DFT results

| Crystal | Space group | System | Theory | Density of states within about 0.2 eV of the Fermi level [states/eV per atom] | Mean Fermi velocity [10⁵ m/s] | Energy relative to the unstrained cell [meV/atom] | Shear stress [GPa] |
|---|---|---|---|---|---|---|---|
| YRh$_2$Sn | I4/mmm, tetragonal | shear strain of +4.5% between the [110] and [001] directions | HISS | 0.234 | 8.186 | 8.295 | 3.460 |